Computed values

formula & symmetry & system & method & mean electron mass [m_e] \\
\hline
As2SSe2 & R-3m & uniaxial ε_[11-20] = +2.4%, ε⊥ = 0 & vdW-DF-C09 & 0.14 \\